Simulation summary

Compound; Space group; Case; Theory; Calculated lowest direct bandgap [eV]; experiment
hexagonal Ga₂S₃; -; +1% equibiaxial strain in (0001); DD-r²SCANH; 3.506; unstrained Ga2S3 (Cc): band gap = 2.8 eV
HgSe₂Te₂Zn₃; P3m1, no. 156; -; hybrid DFT (HSE06); 0.454; -